adsorbed BHOC(CH3)(CHC(CH3)(O)) on Co(0001) was studied in RPBE//rev-vdW-DF2 (remark: the same calculation in rev-vdW-DF2 missed its lab check), where its formation energy with BH3(g), H2O(g), CH4(g) and H2(g) as reference species equals 5.36 eV.